{"formula": "C11H11N3O2S", "sg": "P-1", "xc": "r2SCAN+rVV10", "principal EFG component Vzz at the S site [×10²¹ V/m²]": 5.93, "asymmetry parameter η of the S EFG tensor": 0.02, "S quadrupolar coupling magnitude [MHz]": 9.95, "frequency of the uppermost S NQR line [MHz]": 4.98}
{"formula": "C5H5Br2N3", "sg": "Pbcn", "xc": "HSE06", "theoretical band gap [eV]": 3.64}